First-principles data

AlN2PTi4 [P-6m2] by r2SCAN meta-GGA -> unscreened intraband plasma energy 2.89 eV, minimum unscreened plasma energy over polarizations 2.83 eV, lowest plasmon energy 16.49 eV, solar absorptance of an opaque sample 44 %, visible transmittance T_vis at a film thickness of 10 nm 19 %, spectral extent of optical hyperbolicity 0.00 eV